Calculated properties

crystal; symmetry; method; electron effective mass [m_e]
CaSeO3; P21/m; r2SCAN; 2.00
Sb6O5F8; P1; r2SCAN+rVV10; 2.30
ordered Rb1.5Na0.5AgH3; P-3m1; r2SCAN; 1.00
LiPdRhO4; Imma; r2SCAN; 0.70
Pm6WO12; R-3; r2SCAN; 9.40
MgCuAs; P4/nmm; r2SCAN; 0.40
La5V2O12; C2; r2SCAN+U; 15.00
Sr2CaMoN4; Pmn21; r2SCAN; 2.20
CsVN2; Fd-3m; r2SCAN; 0.38
Na2MoCl6; R-3; r2SCAN+U+rVV10; 2.70
Tl2PtNp3O12; R-3m; r2SCAN; 2.30
cubic TlMnCl3; -; r2SCAN+U+rVV10; 0.44